rhombohedral GaAlSb2S6 in R3m, No. 160 was studied in r²SCAN+D3(BJ), where its cell volume per atom equals 21 A^3/atom.
Within DFT-HSE06, trigonal NbTaSi2C4 in P3m1, No. 156 (-0.8% uniaxial strain along [11-20]) is found to have a computed bandgap energy of 0.0 eV.
Within DFT-PBEsol, hexagonal Sc6RhP2 in P-62m, No. 189 is found to have a cell volume per atom of 19 A^3/atom.
monoclinic HgZn2CdSSe3 in Cm, No. 8 (+1.5% biaxial strain in the (001) plane) was studied in DFT-HSE06, where its cell volume per atom equals 25 A^3/atom.
Within DFT-HSE06, tetragonal Sr2RuAgSi2 in P-4m2, No. 115 is found to have a computed bandgap energy of 0.0 eV.
Within r²SCAN+SOC, Ba2Au4ZnGaIn2 in C222 is found to have a cell volume per atom of 25 A^3/atom.
monoclinic Cu3Al2GaS6 in C2/m, No. 12 was studied in DFT-r2SCAN (remark: doubtful), where its average electron effective mass equals 0.36 m_e.
tetragonal K2SrSnS4 in I-42m, No. 121 (-4.5% biaxial strain in the (001) plane) was studied in r²SCAN+D3(BJ), where its elastic strain energy equals 22.02 meV atom⁻¹ and its half-trace of the in-plane stress tensor (compression negative) equals -3.305 GPa.
orthorhombic Cu3Co in Pmmm, No. 47 was studied in r²SCAN-L, where its DOS near EF (about ±0.2 eV) equals 0.720 states/eV per atom, its ⟨vF⟩ equals 3.296 10⁵ m/s, its spin polarisation of the electronic states near the Fermi level equals -58.17 % and its maximum local spin moment equals 1.671 Bohr magnetons.
Within DFT-r2SCAN, trigonal BaMgNa2V2O8 in P-3, No. 147 is found to have a cell volume per atom of 13 A^3/atom.
tetragonal Cd4HgS5 in I-4m2, No. 119 was studied in PET-OMat-S (machine-learned potential), where its single-crystal elastic constant C44 equals 25.98 GPa, its νH equals 0.348, its longitudinal sound speed in the polycrystalline material equals 3.863 km s⁻¹, its transverse acoustic velocity vT in polycrystalline form equals 1.866 km s⁻¹ and its Debye temperature ΘD from the average sound velocity equals 210.0 K.
Pt2PdCu3 in P4/mmm was studied in MACE-MPA-0 (machine-learned potential), where its bulk modulus B0 equals 158 GPa.
Within DFT-HSE06, trigonal In2GaAl3P6 in P31m, No. 157 is found to have a cell volume per atom of 22 A^3/atom.
Within DFT-PBEsol, triclinic Sc4LaBi3O12 in P1, No. 1 is found to have a formation energy per atom of -2.7 eV per atom.
trigonal NbW3MoC5 in P3m1, No. 156 was studied in WC, where its DOS near EF (about ±0.2 eV) equals 0.278 states/eV per atom.
rhombohedral MgCdZn2Se4 in R3m, No. 160 (on the lattice of MgCdZn2S4) was studied in DFT-HSE06, where its computed min. direct gap equals 2.419 eV.
Cu2ZnSnS4 in I-4 was studied in DD-RSH-CAM, where its computed bandgap energy equals 1.7 eV.
orthorhombic TiPtAu2 in Cmcm, No. 63 was studied in DFT-PBEsol, where its softest optical mode frequency at q = 0 (negative if unstable) equals 41.77 cm-1, its dimensionless electron–phonon coupling λel-ph equals 0.337 and its conduction-electron mean free path at 300 K equals 5.019 nm.
tetragonal InGa3P2Sb2 in P-4m2, No. 115 was studied in DFT (LDA) (remark: doubtful: the gap is so narrow that the bands may be crossed or inverted), where its computed bandgap energy equals 0.1 eV.
cubic Hg4Te3S in P-43m, No. 215 was studied in DFT-PBEsol, where its transverse acoustic velocity vT in polycrystalline form equals 1.206 km s⁻¹ and its Debye temperature ΘD from the average sound velocity equals 127.5 K.
NiAs-type TiS (+4.5% shear strain between [11-20] and [1-100]) was studied in vdW-DF2, where its softest optical mode frequency at q = 0 (negative if unstable) equals 200.8 cm-1.
Within HISS, rhombohedral LaCu2Si in R-3m, No. 166 (on the lattice of LaNi2Si) is found to have a softest optical mode frequency at q = 0 (negative if unstable) of 132.4 cm-1.
orthorhombic WPd2 in Immm, No. 71 (+3% biaxial strain in the (001) plane, other dimensions held) was studied in DFT-r2SCAN, where its DOS near EF (about ±0.2 eV) equals 0.571 states/eV per atom, its ⟨vF⟩ equals 5.167 10⁵ m/s, its elastic strain energy equals 47.08 meV atom⁻¹ and its half-trace of the in-plane stress tensor (compression negative) equals 15.59 GPa.
monoclinic Mg3PCl3 in Pm, No. 6 was studied in DFT-PBEsol, where its average electron effective mass equals 0.33 m_e.